Simulation summary

CsLa₃Te₄ (R3̄m), (0001) surface plane; r²SCAN+rVV10; surface energy σ: 0.43 J/m^2